harmonic transition-state theory on RPBE//rev-vdW-DF2 predicts that the reaction Rh(CH2CHCHCH2)* + O* → Rh(CH2CHCHCH)* + OH* on Rh(100) has a log10 of the forward rate coefficient in s⁻¹ per surface site at 200 °C, for unit coverages of the reactants of 0.3, a log10 of the forward rate coefficient in s⁻¹ per surface site at 300 °C, for unit coverages of the reactants of 2.4, a log10 of the forward rate coefficient in s⁻¹ per surface site at 400 °C, for unit coverages of the reactants of 3.9 and a base-10 logarithm of the per-site reverse rate constant in s⁻¹ at 300 °C and unit coverages of 2.0.
harmonic transition-state theory on RPBE//rev-vdW-DF2 gives the reaction Co(Me-amd)2* → Co(CH3NC(CH2)NCH3)(Me-amd)* + H* on Si-terminated CoSi2(111) precovered with 8.1 Cl per nm² (1.49 nm² cell, Me-amd: N,N'-dimethylacetamidinate) (remark: the surface itself rearranges; includes a transfer of charge that depends on the cell, and is probably overstated; may be too fast, as any rise to the separated fragments isn't counted) a base-10 logarithm of the forward reaction rate constant in s⁻¹ at 200 °C of -21.5, a base-10 logarithm of the forward reaction rate constant in s⁻¹ at 300 °C of -15.8 and a base-10 logarithm of the forward reaction rate constant in s⁻¹ at 400 °C of -11.8.
harmonic transition-state theory on RPBE//rev-vdW-DF2 gives Zr(CH3)Br3* → ZrBr3* + CH3* on aluminum-terminated D0₂₃-phase ZrAl3(110) (remark: the saddle has no imaginary mode on a rigid slab) a base-10 logarithm of the forward reaction rate constant in s⁻¹ at 200 °C of 8.7, a base-10 logarithm of the forward reaction rate constant in s⁻¹ at 300 °C of 9.7, a base-10 logarithm of the forward reaction rate constant in s⁻¹ at 400 °C of 10.3 and a base-10 logarithm of the per-site reverse rate constant in s⁻¹ at 300 °C and unit coverages of 10.1.
harmonic transition-state theory on rev-vdW-DF2 gives the reaction RuCl4* → RuCl3* + Cl* on Al-terminated RuAl(100) precovered with 4.7 C2H5 per nm² (1.07 nm² cell) (remark: this method missed its lab check on clean surfaces' barriers; the layer rearranges into a higher form than its reference, and a lower one may exist; the barrier may be too high, as the path starts above the reactants' lowest state; may be too fast, as any rise to the separated fragments isn't counted) a base-10 logarithm of the forward reaction rate constant in s⁻¹ at 200 °C of 7.7, a base-10 logarithm of the forward reaction rate constant in s⁻¹ at 300 °C of 8.8 and a base-10 logarithm of the forward reaction rate constant in s⁻¹ at 400 °C of 9.5.
harmonic transition-state theory on optB88-vdW//rev-vdW-DF2 predicts that CH3C(CH)(CH3)NH2* + O* → CH3C(C)(CH3)NH2* + OH* on W(110) (remark: the same calculation in rev-vdW-DF2 missed its lab check on barriers) has a log10 of the forward rate coefficient in s⁻¹ per surface site at 200 °C, for unit coverages of the reactants of -0.6, a log10 of the forward rate coefficient in s⁻¹ per surface site at 300 °C, for unit coverages of the reactants of 1.9, a log10 of the forward rate coefficient in s⁻¹ per surface site at 400 °C, for unit coverages of the reactants of 3.6 and a base-10 logarithm of the per-site reverse rate constant in s⁻¹ at 300 °C and unit coverages of 7.0.
harmonic transition-state theory on rev-vdW-DF2 gives the reaction CH2OH* → CH2* + OH* on Al-terminated NiAl(100) (remark: this method missed its lab check on barriers) a base-10 logarithm of the forward reaction rate constant in s⁻¹ at 200 °C of 8.9, a base-10 logarithm of the forward reaction rate constant in s⁻¹ at 300 °C of 9.7, a base-10 logarithm of the forward reaction rate constant in s⁻¹ at 400 °C of 10.3 and a base-10 logarithm of the per-site reverse rate constant in s⁻¹ at 300 °C and unit coverages of -7.0.
harmonic transition-state theory on optB88-vdW//rev-vdW-DF2 predicts that the reaction CH2OH* → CHOH* + H* on Al/Cu-terminated η2-CuAl(001) (axes b < c < a) (remark: the same calculation in rev-vdW-DF2 missed its lab check on barriers) has a base-10 logarithm of the forward reaction rate constant in s⁻¹ at 200 °C of -3.0, a base-10 logarithm of the forward reaction rate constant in s⁻¹ at 300 °C of 0.0, a base-10 logarithm of the forward reaction rate constant in s⁻¹ at 400 °C of 2.1 and a base-10 logarithm of the per-site reverse rate constant in s⁻¹ at 300 °C and unit coverages of 5.2.
harmonic transition-state theory on RPBE//rev-vdW-DF2 predicts that the reaction Cu(hfac)(vtms)* → Cu(CF3C(O)CC(CF3)O)(vtms)* + H* on Al-terminated θ-CuAl2(001) precovered with 15.9 Al per nm² (1.83 nm² cell, hfac: hexafluoroacetylacetonate, vtms: vinyltrimethylsilane, SiC5H12) (remark: the surface itself rearranges; a bond is so stretched that an adsorbate may be little more than its pieces; an adsorbed state may be short-lived; it may split as it lands; the barrier may be far too high, as the path may not begin at the reactant's lowest pose; may be too fast, as any rise to the separated fragments isn't counted) has a base-10 logarithm of the forward reaction rate constant in s⁻¹ at 200 °C of -3.7, a base-10 logarithm of the forward reaction rate constant in s⁻¹ at 300 °C of -0.6 and a base-10 logarithm of the forward reaction rate constant in s⁻¹ at 400 °C of 1.5.